* Pt5NiP (P4/mmm), Zn_{Ni} center, 1 in 4: DFT (LDA) (remark: doubtful: it includes the strain energy of another functional's geometry) substitution energy -1.40 eV